First-principles data

| Crystal | Symmetry | System | Method | Remark | Engineering shear strain at the peak stress [%] |
|---|---|---|---|---|---|
| cobalt disilicide | Fm-3m | fluorite structure, (111)[11-2] shear, other stress components relaxed | r²SCAN | not checked against measurements; in r2SCAN an instability sets in before the peak | 31.5 |
| hafnium(IV) oxide | Pca21 | polar orthorhombic, axes b < c < a, shear on the (001) plane along [100], other stress components relaxed | r²SCAN | not checked against measurements; the functionals may not fail in the same way; the crystal gives way abruptly | 7.4 |
| IrO2 | P42/mnm | rutile-type structure, in shear on (010) along [001], other stresses relaxed | r²SCAN | not checked against measurements; another distortion may set in much earlier; run without spin, though a magnetic state lies lower at the highest stress; the crystal gives way abruptly | 42 |
| GeTe | R3m | polar rhombohedral structure, in shear on (0001) along [-12-10], other stresses relaxed | GGA-PBEsol | not checked against measurements; the functionals may not fail in the same way; the crystal gives way abruptly | 1.92 |
| InN | P63mc | wurtzite structure, in shear on (0001) along [2-1-10], other stresses relaxed | r²SCAN | not checked against measurements | 28 |